{"compound": "homogeneous gas-phase protolytic reaction between Ti(OH)3Cl and H2O producing Ti(OH)4 and HCl", "method": "ωB97M-V//ωB97X-D3(BJ)", "Eckart tunneling coefficient of the highest-lying transition state at 100 °C": 1, "Eckart tunneling coefficient of the highest-lying transition state at 200 °C": 1, "Eckart tunneling coefficient of the highest-lying transition state at 300 °C": 1, "Eckart tunneling coefficient of the highest-lying transition state at 400 °C": 1}
{"compound": "the gas-phase silylation GeH4 + SiH2Cl2 → GeH3SiHCl2 + H2", "method": "ωB97M-V//ωB97X-D3(BJ)", "Eckart tunneling coefficient of the highest-lying transition state at 100 °C": 4, "Eckart tunneling coefficient of the highest-lying transition state at 200 °C": 2.2, "Eckart tunneling coefficient of the highest-lying transition state at 300 °C": 1.6, "Eckart tunneling coefficient of the highest-lying transition state at 400 °C": 1.4}
{"compound": "the gas-phase oxidative addition RuCl4 + HI → RuHCl4I", "method": "ωB97M-V//ωB97X-D3(BJ)", "remark": "spin-contaminated", "Eckart tunnelling correction κ (triplet path, highest transition state, 100 °C)": 1, "Eckart tunnelling correction κ (triplet path, highest transition state, 200 °C)": 1, "Eckart tunnelling correction κ (triplet path, highest transition state, 300 °C)": 1, "Eckart tunnelling correction κ (triplet path, highest transition state, 400 °C)": 1}
{"compound": "homogeneous gas-phase protolytic reaction between Ru(NH2)F4 and NH3 producing Ru(NH2)2F3 and HF", "method": "ωB97M-V//ωB97X-D3(BJ)", "Eckart tunneling coefficient of the highest-lying transition state at 100 °C": 1, "Eckart tunneling coefficient of the highest-lying transition state at 200 °C": 1, "Eckart tunneling coefficient of the highest-lying transition state at 300 °C": 1, "Eckart tunneling coefficient of the highest-lying transition state at 400 °C": 1}
{"compound": "reaction of Pt(CH3)2(CO)2 with Si2H6 to form Pt(SiH3)(CH3)(CO)2 and SiH3CH3 in the gas phase", "method": "ωB97M-V//ωB97X-D3(BJ)", "Eckart tunneling coefficient of the highest-lying transition state at 100 °C": 1, "Eckart tunneling coefficient of the highest-lying transition state at 200 °C": 1, "Eckart tunneling coefficient of the highest-lying transition state at 300 °C": 1, "Eckart tunneling coefficient of the highest-lying transition state at 400 °C": 1}
{"compound": "gas-phase ligand exchange SiBr4 + Al(N(CH3)2)3 → SiBr3N(CH3)2 + Al(N(CH3)2)2Br", "method": "ωB97M-V//ωB97X-D3(BJ)", "Eckart tunneling coefficient of the highest-lying transition state at 100 °C": 1, "Eckart tunneling coefficient of the highest-lying transition state at 200 °C": 1, "Eckart tunneling coefficient of the highest-lying transition state at 300 °C": 1, "Eckart tunneling coefficient of the highest-lying transition state at 400 °C": 1}